{"formula": "a parallel bilayer of H-WTe2 on PtS2 in AbC BcB stacking", "case": "sites lettered from the bottom, anions in capitals, strained to a common lattice", "xc": "rev-vdW-DF2 with spin-orbit coupling", "remark": "not checked against measurements", "VBM at K relative to the vacuum level above [eV]": -4.691, "layer 1 contribution to the VBM (layers counted from the bottom) [%]": 7, "layer 2 contribution to the VBM (layers counted from the bottom) [%]": 93, "conduction band edge at a fraction 0.70 of the path from Γ to K with respect to the vacuum level above the slab [eV]": -4.406, "contribution of layer 1 from the bottom to the conduction band minimum [%]": 90, "contribution of layer 2 from the bottom to the conduction band minimum [%]": 10}